When a mercury self-interstitial in ordered Mg0.25Hg0.75Te [P-43m] is calculated with r2SCAN+rVV10 with HSE06 band edges (remark: further charges may be stable), the transition level ε(+2/0) measured from the VBM is 0.75 eV and the transition level ε(+2/0) measured down from the CBM is 0.02 eV.
We ran r2SCAN+rVV10 on a substitutionally disordered alloy of Cu2CdSnTe3S [I-42m] and found that its volume per atom is 27 Å³/atom.
When the (010) surface plane of barium gold tin sulfide (BaAu2SnS4) [C222_1] (top layer Ba, then 2 S, from the bulk band edges) is calculated with r2SCAN+rVV10, the IP is 3.3 eV.
We ran DFT-r2SCAN on a defect pair of a silicon atom occupying a gallium lattice site and the arsenic vacancy in CuAu-I ordered In0.5Ga0.5As [P-4m2] (compositionally ordered alloy) and found that its binding energy (Si_Ga^{+1} + V_As^{+1} -> (Si_Ga-V_As)^{+2}, energy released on pairing) is -0.61 eV.